Computed values

| crystal | case | theory | remark | ΔΦ [eV] |
|---|---|---|---|---|
| bare Pt(111) | ordered monolayer of the thiol C7H8S (R-SH → RS* + ½ H2, R = benzyl), 3.75 molecules per nm², 1 per cell | BEEF-vdW on rev-vdW-DF2 geometries | this kind of calculation missed its lab check; such changes were mostly too negative | -1.88 |
| Al(111) (clean surface) | ordered monolayer of the thiol C6H6S (R-SH → RS* + ½ H2, R = phenyl), 4.15 molecules per nm², 2 per cell | r2SCAN+rVV10 on rev-vdW-DF2 geometries | this kind of calculation missed its lab check; such changes were mostly too negative; a thicker slab binds a little more weakly | -0.75 |